Computed values

[r2SCAN] Ag2Cr3TaS8 (Pmna, no. 53): splitting between the top valence band and the next same-spin band = 0.04 eV
[r2SCAN] Sc2HfP (Cmcm): ε_2 at 3 eV excluding the intraband (Drude) term = 11, ε_2 at 5 eV excluding the intraband (Drude) term = 8.5
[r2SCAN] In3Ga4Sn2 (P-1, no. 2): 11 component of the elastic stiffness tensor in Voigt notation = 58.8 GPa, 12 component of the elastic stiffness tensor in Voigt notation = 40.7 GPa, 13 component of the elastic stiffness tensor in Voigt notation = 51.7 GPa, 22 component of the elastic stiffness tensor in Voigt notation = 60.1 GPa, 23 component of the elastic stiffness tensor in Voigt notation = 32.2 GPa, 33 component of the elastic stiffness tensor in Voigt notation = 56.7 GPa
[r2SCAN] Au2ZnSb (C2/m, no. 12): optical absorption per unit volume of a small spherical particle in water between 400 and 700 nm = 12 μm²/μm³, optical absorption per unit volume of a small spherical particle in water between 700 and 1350 nm = 2.2 μm²/μm³
[r2SCAN] MgTiPd2Al2 (P-3m1): atomic volume = 15.9 Å³ per atom
[r2SCAN] NiCu14Au (Amm2, no. 38): Ni-3d N(E_F) per eV per Ni atom = 0.76, Cu-3d N(E_F) per eV per Cu atom = 0.11, Au-5d N(E_F) per eV per Au atom = 0.097
[r2SCAN] FeRhPt2 (P4/mmm): density of states at the Fermi level = 0.66 per eV per atom
[r2SCAN] FeB-type TiSi (Pnma): Ti-3d N(E_F) per eV per Ti atom = 0.41, Si-3p N(E_F) per eV per Si atom = 0.042